Calculated properties

At the DFT (PBEsol) level, Si<sub>2</sub>CGe(100) in Pmn2<sub>1</sub> (5.0 Å thick layer) shows a nearest-neighbor distance averaged over all atoms of 2.002 Å, a slab thickness d between the centres of the outermost atoms of 4.685 Å and a shortest interatomic distance of 1.824 Å. At the DFT (PBEsol) level, a 2D sheet of HgGeBrCl<sub>5</sub> shows a nearest-neighbor distance averaged over all atoms of 2.371 Å, a height difference Δz between the highest and lowest atoms of 2.898 Å, a unit-cell parameter a of 6.400 Å, a b-axis length of 6.454 Å, an average Cl nearest-neighbor distance of 2.307 Å and an average Br nearest-neighbor distance of 2.536 Å. According to DFT (PBEsol), TaNb(010) in Cmmm (18.6 Å thick layer) has a nearest-neighbor distance averaged over all atoms of 2.794 Å, a slab thickness d between the centres of the outermost atoms of 16.03 Å and a shortest interatomic distance of 2.754 Å. At the DFT (PBEsol) level, the (110) surface of NaLiCl2 in P4/mmm (8.1 Å film) shows a nearest-neighbor distance averaged over all atoms of 2.585 Å, a slab thickness d between the centres of the outermost atoms of 5.641 Å and a shortest interatomic distance of 2.432 Å. According to DFT (PBEsol), Y<sub>2</sub>Mn<sub>2</sub>AlSb(010) in Amm2 (3.9 Å thick layer) has a nearest-neighbor distance averaged over all atoms of 2.691 Å, a slab thickness d between the centres of the outermost atoms of 3.236 Å and a shortest interatomic distance of 2.484 Å. At the DFT (PBEsol) level, a slab cut parallel to the (101) plane of SrNi<sub>2</sub>As<sub>2</sub> (~8 Å thick, indexed on the ordered crystal's axes, outermost As replaced by Sb) shows a nearest-neighbor distance averaged over all atoms of 2.472 Å, a height difference Δz between the highest and lowest atoms of 7.287 Å and a minimum distance d<sub>min</sub> from a substitution site to any atom in the rest of the slab of 2.427 Å. According to DFT (PBEsol), the (001) surface of LiGaO2 in I41/amd (4.3 Å film) has a nearest-neighbor distance averaged over all atoms of 1.991 Å, a slab thickness d between the centres of the outermost atoms of 2.486 Å and a shortest interatomic distance of 1.953 Å. According to DFT (PBEsol), WGeSi(100) in C2/m (12.4 Å thick layer) has a nearest-neighbor distance averaged over all atoms of 2.591 Å, a slab thickness d between the centres of the outermost atoms of 10.70 Å and a shortest interatomic distance of 2.508 Å.